Simulation summary

a mean-field microkinetic model on r2SCAN+rVV10//rev-vdW-DF2 (worse than guessing on published processes) run on two-step iridium thermal ALD on an Ir(111) substrate with an Ir(hfacac)(CO)2–CH3OH pulse sequence, doses: 10 Pa for 2 s then 100 Pa for 10 s, with 5 s purges, hfac: hexafluoroacetylacetonate (remark: this model missed its lab check; the model has no sink for the precursor's carbon, so any that stays limits growth; no growth of Ir, with solid C favoured; that may be false, as this functional puts deposition too far uphill; not yet steady) finished: net GPC (Ir, 200 °C) = 0.014 atoms/nm²